When Cs₄P₂Se₉ (C2/c, monoclinic) is calculated with derived from AMSET without the carriers' screening of phonons (r2SCAN's bands fitted to HSE06's, with spin-orbit coupling), and from the phonons' Boltzmann equation (r2SCAN+rVV10), the peak figure of merit with holes at 600 K for the lattice scaled from 300 K is 0.060. When chalcopyrite BCuS₂ is calculated with derived from AMSET without the carriers' screening of phonons (r2SCAN's bands fitted to HSE06's, with spin-orbit coupling), and from the phonons' Boltzmann equation (r2SCAN), the peak figure of merit with holes at 600 K for the lattice scaled from 300 K is 0.312. When chalcopyrite copper gallium telluride (I4̄2d, tetragonal) (temperature: 600, bands: hse06, carriers: holes, doping: 19) is calculated with derived from AMSET without the carriers' screening of phonons (r2SCAN's bands fitted to HSE06's, with spin-orbit coupling), and from the phonons' Boltzmann equation (r2SCAN), the peak figure of merit with holes at 600 K for the lattice scaled from 300 K is 0.271. We ran derived from AMSET without the carriers' screening of phonons (r2SCAN's bands fitted to HSE06's, with spin-orbit coupling), and from the phonons' Boltzmann equation (r2SCAN+rVV10) on CdGaSbTe (Pca2₁, orthorhombic) (temperature: 600, bands: hse06, carriers: holes, doping: 19) and found that its peak figure of merit with holes at 600 K for the lattice scaled from 300 K is 0.405. We ran derived from AMSET without the carriers' screening of phonons (r2SCAN's bands fitted to HSE06's, with spin-orbit coupling), and from the phonons' Boltzmann equation (r2SCAN) on AsRb (P2₁2₁2₁, orthorhombic) and found that its peak figure of merit with holes at 600 K for the lattice scaled from 300 K is 0.676. When chalcopyrite magnesium silicon phosphide is calculated with derived from AMSET without the carriers' screening of phonons (r2SCAN's bands fitted to HSE06's, with spin-orbit coupling), and from the phonons' Boltzmann equation (r2SCAN), the peak figure of merit with holes at 600 K for the lattice scaled from 300 K is 0.084. We ran derived from AMSET without the carriers' screening of phonons (r2SCAN's bands fitted to HSE06's, with spin-orbit coupling), and from the phonons' Boltzmann equation (r2SCAN+rVV10) on Tl2P2S6 (Immm) and found that its peak figure of merit with holes at 600 K for the lattice scaled from 300 K is 0.65. When HfSe2 (P-3m1) is calculated with derived from AMSET without the carriers' screening of phonons (r2SCAN's bands fitted to HSE06's, with spin-orbit coupling), and from the phonons' Boltzmann equation (r2SCAN+rVV10), the peak figure of merit with holes at 600 K for the lattice scaled from 300 K is 0.112. When InSbSe (Pnma, orthorhombic) (temperature: 600, bands: hse06, carriers: holes, doping: 19) is calculated with derived from AMSET without the carriers' screening of phonons (r2SCAN's bands fitted to HSE06's, with spin-orbit coupling), and from the phonons' Boltzmann equation (r2SCAN+rVV10), the peak figure of merit with holes at 600 K for the lattice scaled from 300 K is 0.288. We ran derived from AMSET without the carriers' screening of phonons (r2SCAN's bands fitted to HSE06's, with spin-orbit coupling), and from the phonons' Boltzmann equation (r2SCAN) on 2H-AgGaO2 (P63/mmc) and found that its peak figure of merit with holes at 600 K for the lattice scaled from 300 K is 0.108. When Mg4Te3S (Pmm2) is calculated with derived from AMSET without the carriers' screening of phonons (r2SCAN's bands fitted to HSE06's, with spin-orbit coupling), and from the phonons' Boltzmann equation (r2SCAN+rVV10), the peak figure of merit with holes at 600 K for the lattice scaled from 300 K is 0.063. When AgScSe₂ (P2₁2₁2₁, orthorhombic) is calculated with derived from AMSET without the carriers' screening of phonons (r2SCAN's bands fitted to HSE06's, with spin-orbit coupling), and from the phonons' Boltzmann equation (r2SCAN), the peak figure of merit with holes at 600 K for the lattice scaled from 300 K is 0.354. When CuInMg₂S₄ (I4̄2m, tetragonal) is calculated with derived from AMSET without the carriers' screening of phonons (r2SCAN's bands fitted to HSE06's, with spin-orbit coupling), and from the phonons' Boltzmann equation (r2SCAN+rVV10), the peak figure of merit with holes at 600 K for the lattice scaled from 300 K is 0.133. When Cu2AlBSe4 (I-4) is calculated with derived from AMSET without the carriers' screening of phonons (r2SCAN's bands fitted to HSE06's, with spin-orbit coupling), and from the phonons' Boltzmann equation (r2SCAN+rVV10), the peak figure of merit with holes at 600 K for the lattice scaled from 300 K is 0.338. We ran derived from AMSET without the carriers' screening of phonons (r2SCAN's bands fitted to HSE06's, with spin-orbit coupling), and from the phonons' Boltzmann equation (r2SCAN+rVV10) on Na2ZnSe2 (Ibam) and found that its peak figure of merit with holes at 600 K for the lattice scaled from 300 K is 0.241. We ran derived from AMSET without the carriers' screening of phonons (r2SCAN's bands fitted to HSE06's, with spin-orbit coupling), and from the phonons' Boltzmann equation (r2SCAN+rVV10) on AgInSeTe (Cc, monoclinic) and found that its peak figure of merit with holes at 600 K for the lattice scaled from 300 K is 0.91. When ordered Mg₀.₂₅Cd₀.₂₅Zn₀.₅Te (I4̄2m, tetragonal) is calculated with derived from AMSET without the carriers' screening of phonons (r2SCAN's bands fitted to HSE06's, with spin-orbit coupling), and from the phonons' Boltzmann equation (r2SCAN), the peak figure of merit with holes at 600 K for the lattice scaled from 300 K is 0.207. We ran derived from AMSET without the carriers' screening of phonons (r2SCAN's bands fitted to HSE06's, with spin-orbit coupling), and from the phonons' Boltzmann equation (r2SCAN) on zincblende cadmium sulfide and found that its peak figure of merit with holes at 600 K for the lattice scaled from 300 K is 0.135. When CdInSbTe (Pca21) (temperature: 600, bands: hse06, carriers: holes, doping: 19) is calculated with derived from AMSET without the carriers' screening of phonons (r2SCAN's bands fitted to HSE06's, with spin-orbit coupling), and from the phonons' Boltzmann equation (r2SCAN+rVV10), the peak figure of merit with holes at 600 K for the lattice scaled from 300 K is 0.418. We ran derived from AMSET without the carriers' screening of phonons (r2SCAN's bands fitted to HSE06's, with spin-orbit coupling), and from the phonons' Boltzmann equation (r2SCAN+rVV10) on Be₂MgTe₃ (Cc, monoclinic) and found that its peak figure of merit with holes at 600 K for the lattice scaled from 300 K is 0.102. When chalcopyrite cadmium silicon arsenide (I4̄2d, tetragonal) is calculated with derived from AMSET without the carriers' screening of phonons (r2SCAN's bands fitted to HSE06's, with spin-orbit coupling), and from the phonons' Boltzmann equation (r2SCAN+rVV10), the peak figure of merit with holes at 600 K for the lattice scaled from 300 K is 0.311. We ran derived from AMSET without the carriers' screening of phonons (r2SCAN's bands fitted to HSE06's, with spin-orbit coupling), and from the phonons' Boltzmann equation (r2SCAN) on Al₂GeS (I4̄2d, tetragonal) and found that its peak figure of merit with holes at 600 K for the lattice scaled from 300 K is 0.221. When ordered Mg₀.₄Cd₀.₆Te₀.₂S₀.₈ (I4̄m2, tetragonal) is calculated with derived from AMSET without the carriers' screening of phonons (r2SCAN's bands fitted to HSE06's, with spin-orbit coupling), and from the phonons' Boltzmann equation (r2SCAN+rVV10), the peak figure of merit with holes at 600 K for the lattice scaled from 300 K is 0.349. We ran derived from AMSET without the carriers' screening of phonons (r2SCAN's bands fitted to HSE06's, with spin-orbit coupling), and from the phonons' Boltzmann equation (r2SCAN+rVV10) on Br₃IrTe₆ (R3̄c, rhombohedral) and found that its peak figure of merit with holes at 600 K for the lattice scaled from 300 K is 0.474.